Computed values

1. cubic gold diantimonide (AuSb2) (Pa-3), Zn_Au center, 25% Zn: PBE density of states within about 0.4 eV of the Fermi level 0.402 states/eV per atom
2. rhombohedral TaSeS (R3m), 2D form, 1 layer: LDA (remark: doubtful) work function 6.0 eV